Computed values

Task: estimate the DD-r2SCAN result for an Y_Hf center in polar orthorhombic hafnium(IV) oxide (space group Pca2₁) (total magnetic moment 2 μB for q = +1 and 1 μB for q = 0) (remark: the same atoms are lower as another defect; from an extrapolated curve; such barriers missed their lab check, and real ones can be far lower).
Answer: classical capture barrier from the configuration-coordinate curves (hole capture at charge 0) 0.02 eV and Marcus capture barrier (hole capture at charge 0) 0.03 eV

Q: What does r²SCAN give for Ge on Si's site in alpha-quartz SiO2 (space group P3221) (net spin 0 μB at charge 0 and 1 μB at charge -1) (remark: the same atoms are lower as another defect; one vibration describes it poorly; such barriers missed their lab check, and real ones can be far lower)?
A: The classical capture barrier from the configuration-coordinate curves (hole capture at charge -1) is 2.47 eV.

Q: What does r²SCAN give for a Na_Ga center in wurtzite gallium mononitride (space group P6₃mc) (total magnetic moment 1 μB for q = -1 and 0 μB for q = -2) (remark: from an extrapolated curve; such barriers missed their lab check, and real ones can be far lower)?
A: The classical capture barrier from the configuration-coordinate curves (hole capture at charge -2) is 0.51 eV.

Q: What does r²SCAN give for a Bᵢ center in c-elemental silicon (total magnetic moment 0 μB for q = +1 and 1 μB for q = 0) (remark: one charge is never the lowest (negative U); such barriers missed their lab check, and real ones can be far lower)?
A: The classical capture barrier from the configuration-coordinate curves (hole capture at charge 0) is 0.00 eV.

Q: What does HISS give for a Cᵢ center in 4H-carborundum (spin magnetic moments of 2 and 1 μB in charge states 0 and -1, respectively, metastable in charge state 0) (remark: such barriers missed their lab check, and real ones can be far lower)?
A: The classical capture barrier from the configuration-coordinate curves (electron capture at charge 0) is 0.01 eV, the Marcus capture barrier (electron capture at charge 0) is 0.02 eV and the Marcus capture barrier (hole capture at charge -1) is 0.73 eV.

Q: What does HISS give for a Pb_Si center in beta-trisilicon tetranitride (total magnetic moment 0 μB for q = 0 and 1 μB for q = -1) (remark: one charge is never the lowest (negative U); such barriers missed their lab check, and real ones can be far lower)?
A: The classical capture barrier from the configuration-coordinate curves (electron capture at charge 0) is 0.24 eV and the Marcus capture barrier (electron capture at charge 0) is 0.19 eV.

Task: estimate the r²SCAN result for Se on O's site in InGaZnO4 (space group P2/m) (with its cations ordered, on the O site with 1 Ga + 3 In neighbours at a mean 2.15 Å, net spin 0 μB at charge +4 and 1 μB at charge +3) (remark: it has rearranged away from the named sites; one charge is never the lowest (negative U); an unsure charge correction; the carrier changes its orbital on the way; from an extrapolated curve; such barriers missed their lab check, and real ones can be far lower).
Answer: classical capture barrier from the configuration-coordinate curves (electron capture at charge +4) 0.01 eV, Marcus capture barrier (electron capture at charge +4) 0.04 eV, classical capture barrier from the configuration-coordinate curves (hole capture at charge +3) 0.25 eV and Marcus capture barrier (hole capture at charge +3) 0.20 eV

Q: What does DD-r2SCAN give for a Bᵢ center in zinc-blende GeSi (ordered-alloy cell, spin magnetization 1 μB with defect charge 0 and 0 μB with defect charge -1, defect charge 0 taken in a metastable atomic arrangement) (remark: one charge is never the lowest (negative U); the carrier changes its orbital on the way; from an extrapolated curve; such barriers missed their lab check, and real ones can be far lower)?
A: The classical capture barrier from the configuration-coordinate curves (electron capture at charge 0) is 0.08 eV.